Crystal	Space group	System	Method	Result
cubic gallium mononitride	-	inner-shell 2p3/2 electrons of Ga atoms	HSE06	binding energy from the valence band top 1112.37 eV
tetragonal perovskite barium metatitanate	-	inner-shell 2p3/2 electrons of Ti atoms	HSE06	binding energy from the valence band top 455.55 eV
alpha-aluminum(III) oxide	#167	inner-shell 2p electrons of Al atoms, reference: aluminium, in space group 225	r2SCAN	binding energy from the valence band top 71.88 eV; binding energy shift -0.82 eV; initial state part of the shift -3.31 eV; screening part of the shift 2.49 eV
gallium aluminum nitride GaAl3N4	#31	inner-shell 2p3/2 electrons of Al atoms	HSE06	binding energy from the valence band top 70.84 eV
barium bismuth oxide Ba2Bi2O5	#14	inner-shell 3d5/2 electrons of Ba atoms	HSE06	binding energy from the valence band top 774.11 eV
galena (PbS)	Fm-3m	Pb 4f core level, reference: lead, in space group 225	r2SCAN	binding energy from the valence band top 137.43 eV; binding energy shift 0.53 eV; initial state part of the shift -0.29 eV; screening part of the shift 0.83 eV
indium manganite	#194	inner-shell 1s electrons of O atoms, reference: IrO2, in space group 136	r2SCAN	binding energy from the valence band top 529.73 eV; binding energy shift -0.27 eV; initial state part of the shift -1.22 eV; screening part of the shift 0.95 eV
barium strontium titanium oxide Ba3SrTi4O12	#107	inner-shell 2p3/2 electrons of Ti atoms	HSE06	binding energy from the valence band top 455.54 eV
Ba2BiCoO6	I4/mmm	Bi 4f7/2 core level	r²SCAN+U	binding energy from the valence band top 156.87 eV
FeSi-type ruthenium monosilicide	-	inner-shell 2p electrons of Si atoms, reference: silicon, in space group 227	r2SCAN	binding energy from the valence band top 99.59 eV; binding energy shift 0.80 eV; initial state part of the shift 0.90 eV; screening part of the shift -0.10 eV
paraelectric strontium bismuth tantalum oxide	#139	inner-shell 4f7/2 electrons of Ta atoms	HSE06	binding energy from the valence band top 22.66 eV
α-magnesium orthogermanate	-	inner-shell 1s electrons of O atoms	HSE06	binding energy from the valence band top 526.96 eV
trirutile copper(II) tantalate	-	inner-shell 4f electrons of Ta atoms, reference: tantalum, in space group 229	r2SCAN	binding energy from the valence band top 24.46 eV; binding energy shift 2.86 eV; initial state part of the shift 1.32 eV; screening part of the shift 1.55 eV
3R-molybdenum(IV) telluride	#160	inner-shell 3d5/2 electrons of Te atoms	HSE06	binding energy from the valence band top 569.34 eV
tungsten molybdenum selenide WMoSe4	#187	inner-shell 3d electrons of Mo atoms, reference: molybdenum, in space group 229	r2SCAN	binding energy from the valence band top 228.36 eV; binding energy shift 0.46 eV; initial state part of the shift 0.31 eV; screening part of the shift 0.14 eV
gallium aluminum phosphide Ga3AlP4	#215	inner-shell 2p3/2 electrons of P atoms	HSE06	binding energy from the valence band top 127.79 eV
Zn2BaSi2O7	#63	inner-shell 3d electrons of Ba atoms, reference: barium, in space group 229	r2SCAN	binding energy from the valence band top 778.58 eV; binding energy shift -1.92 eV; initial state part of the shift -4.33 eV; screening part of the shift 2.41 eV
barium copper oxide BaCu2O2	#141	inner-shell 3d5/2 electrons of Ba atoms	HSE06	binding energy from the valence band top 774.75 eV
CH4CsN3	Pnma	Cs 3d core level, reference: caesium, in space group 229	r2SCAN	binding energy from the valence band top 724.28 eV; binding energy shift -2.32 eV; initial state part of the shift -3.62 eV; screening part of the shift 1.30 eV
SiO2	Cc	O 1s core level	HSE06	binding energy from the valence band top 528.04 eV
indium(II) sulfide	#58	inner-shell 2p electrons of S atoms, reference: 2H-TaS2, in space group 194	r2SCAN	binding energy from the valence band top 160.66 eV; binding energy shift -0.15 eV; initial state part of the shift -0.45 eV; screening part of the shift 0.30 eV
Zn2SnO4	P4122	O 1s core level	HSE06	binding energy from the valence band top 526.92 eV
YCeAsO2	#107	inner-shell 3d electrons of Y atoms, reference: yttrium, in space group 194	r2SCAN	binding energy from the valence band top 156.72 eV; binding energy shift 0.92 eV; initial state part of the shift -0.29 eV; screening part of the shift 1.22 eV
cubic lanthanum aluminium oxide	-	inner-shell 1s electrons of O atoms	HSE06	binding energy from the valence band top 526.72 eV
Ca3MgO4	Pmmm	Mg 2p3/2 core level	HSE06	binding energy from the valence band top 47.80 eV
cadmium zinc telluride Cd7ZnTe8	#216	inner-shell 3d5/2 electrons of Te atoms	HSE06	binding energy from the valence band top 568.86 eV
Ca2CrNbO6	P21/c	Ca 2p core level, reference: calcium, in space group 225	r2SCAN	binding energy from the valence band top 345.23 eV; binding energy shift -0.97 eV; initial state part of the shift -3.27 eV; screening part of the shift 2.30 eV
BaZnBO3F	#174	inner-shell 1s electrons of O atoms	HSE06	binding energy from the valence band top 527.41 eV
Ba4HfO6	R-3c	Hf 4f core level, reference: hafnium, in space group 194	r2SCAN	binding energy from the valence band top 13.72 eV; binding energy shift -0.48 eV; initial state part of the shift -2.35 eV; screening part of the shift 1.86 eV
cubic boron monophosphide	-	inner-shell 1s electrons of B atoms, reference: ZrB2, in space group 191	r2SCAN	binding energy from the valence band top 187.78 eV; binding energy shift -0.12 eV; initial state part of the shift -0.53 eV; screening part of the shift 0.41 eV
ilmenite nickel titanium trioxide	-	inner-shell 1s electrons of O atoms, reference: IrO2, in space group 136	r2SCAN	binding energy from the valence band top 528.61 eV; binding energy shift -1.39 eV; initial state part of the shift -2.48 eV; screening part of the shift 1.09 eV
indium gallium phosphide In7GaP8	#216	inner-shell 3d5/2 electrons of In atoms	HSE06	binding energy from the valence band top 441.07 eV